Q: What does HSE06 (relaxed in HSE06) give for one absorbed water molecule (undissociated or split into a hydroxyl pair) in amorphous InGaZnO₄ prepared at a cooling rate of 3 K/ps (at a site beside a void where it rests at charge 0 as two hydroxyls, with O bonded to Ga at 1.91 Å, Zn at 2.01 Å, Zn at 2.09 Å, and O bonded to Ga at 2.01 Å, In at 2.26 Å) (remark: a learned potential made the glass; not checked against measurements, and a related check on crystals missed; one site in one model)?
A: The ΔE(molecule → 2 OH) is -1.18 eV.